Simulation summary

At the r²SCAN on r²SCAN+rVV10 geometries level, intact adsorbed aniline on hydroxylated monoclinic HfO2(-111), with 2.3 terminal OH, 2.3 bridging OH and 2.3 H2O per nm² (coverage 0.76 per nm²) shows an adsorbate-induced vacuum level shift relative to the adsorbate-free surface of -0.45 eV. According to r²SCAN on r²SCAN+rVV10 geometries, reacted HBr (split into Br (with no bond to the surface) and H (on N)) on (101) facet of SiO2 in the α-cristobalite phase capped with 4.9 NH2 per nm² (coverage 0.61 per nm²) (remark: one of several forms of this termination; the surface is metastable, as it has a lower form; other products may be lower) has an adsorbate-induced vacuum level shift relative to the adsorbate-free surface of 1.16 eV. At the r²SCAN on r²SCAN+rVV10 geometries level, reacted H2S (split into SH (on Al) and H (on O)) on hydroxylated (1-102) surface of α-Al2O3 with OH coverages of 4.1 nm⁻² (terminal) and 4.1 nm⁻² (bridging) (coverage 0.82 per nm²) (remark: other products may be lower) shows an adsorbate-induced vacuum level shift relative to the adsorbate-free surface of 0.30 eV.